DFT results

Within rev-vdW-DF2, the band of the Si-O stretch of OH bonded to Si (mixed with the bend of OH bonded to Si; motion of the slab's own bonds; the higher in wavenumber of 2 such; one mode per cell) at the reacting site after the step O-H* + SiCl4 → O-SiCl3* + HCl on amorphous SiO2 slab bearing 4.1 OH per square nanometer of surface (1.5 nm² cell) (remark: such values missed their lab check in r2SCAN+rVV10; one small patch, and a learned potential made the glass; the product may have lower forms; less sure, as it couples to atoms that were held) is found to have a harmonic wavenumber of 939 cm-1.